DFT results

At the r²SCAN level, Y3Au5Al6 (Pmmn, #59) shows a volume per atom of 19.0 A^3/atom.
At the r²SCAN level, Ti3RuS6 (R-3, #148) shows a volume per atom of 17.1 A^3/atom.